Calculated properties

amorphous form of AlF3, reaction Al(C2H5)3* → Al vacancy + Al(C2H5)3(g) at a top Al atom (originally bonded to 5 F), simulation cell with a 1.39 nm² cross-section parallel to the surface by rev-vdW-DF2//r2SCAN+rVV10 (remark: not checked against measurements; a state may be metastable; one site of one small amorphous model) → desorption energy of the etch product 1.79 eV